First-principles data

compound & case & theory & remark & activation barrier from reactants adsorbed at infinite separation [eV] \\
\hline
the reaction Ru(Me-amd)* + H* → Ru* + HMe-amd* on Al-terminated RuAl(100) & HMe-amd: N,N'-dimethylacetamidine, Me-amd: N,N'-dimethylacetamidinate & optB88-vdW//rev-vdW-DF2 & the same calculation in rev-vdW-DF2 missed its lab check; the saddle is only one stage's, and another may be higher; a lower path, on which other bonds change too, may exist; DFT didn't follow the whole path & 1.37 \\
reaction Ta(N(CH3)2)2* + H* → Ta(N(CH3)2)* + HN(CH3)2* on N-terminated ε-TaN(10-11) & - & RPBE//rev-vdW-DF2 & the saddle is only one stage's, and another may be higher; DFT didn't follow the whole path & 2.27 \\
the reaction Ti(N(CH3)2)3(Cp)* + H* → Ti(N(CH3)2)3* + CpH* on Si-terminated C54-TiSi2(111) & - & RPBE//rev-vdW-DF2 & the saddle is only one stage's, and another may be higher; DFT didn't follow the whole path & 1.96 \\
the reaction (EtCp)* + O* → cyclo[C(CHCH3)CHCHCHCH]* + OH* on Ir(111) & - & r²SCAN+rVV10//rev-vdW-DF2 & the same calculation in rev-vdW-DF2 missed its lab check; the barrier may be too low, as DFT didn't follow the whole path & 1.13 \\
conversion of Al(N(CH3)2)2* and IrCl(CO)3* into Al(N(CH3)2)2Cl* and Ir(CO)3* on aluminum/iridium-terminated IrAl(110) & - & RPBE//rev-vdW-DF2 & a lower path, on which other bonds change too, may exist; only an estimate, as no saddle converged & 0.35 \\
conversion of adsorbed CH2C(O)NC and adsorbed oxygen into adsorbed CHC(O)NC and adsorbed OH on Ru(10-15) & - & optB88-vdW//rev-vdW-DF2 & the same calculation in rev-vdW-DF2 missed its lab check & 1.60 \\
surface reaction NH* + O* → OH* + N* on the Mo(110) surface & - & RPBE//rev-vdW-DF2 & - & 1.63 \\
conversion of adsorbed Rh(C2H5)Cl2 and adsorbed hydrogen into adsorbed RhCl2 and adsorbed C2H6 on Al/Rh-terminated RhAl(110) & - & RPBE//rev-vdW-DF2 & - & 0.81 \\
TaCl5* + AlH2* → TaCl4* + AlH2Cl* step on the (110) surface of Al3Ta with Al termination & - & optB88-vdW//rev-vdW-DF2 & the same calculation in rev-vdW-DF2 missed its lab check & 0.08 \\
the reaction CHCHCHCHCHO* + O* → CHCHCCHCHO* + OH* on Cu(111) & - & rev-vdW-DF2 & this method missed its lab check & 0.79 \\
reaction AlCl2* + CoCl2* → AlCl3* + CoCl* on the Al/Co-terminated CoAl(110) surface & - & optB88-vdW//rev-vdW-DF2 & the same calculation in rev-vdW-DF2 missed its lab check; the program warned about an electronic state; only an estimate, as no saddle converged & 0.07 \\
TiCl4* + AlCl3* → AlCl4* + TiCl3* step on the (110) surface of Al3Ti with Al termination & - & optB88-vdW//rev-vdW-DF2 & the same calculation in rev-vdW-DF2 missed its lab check; the program warned about an electronic state; close to its periodic image, so may depend on the cell's size; only an estimate, as no saddle converged & 1.29 \\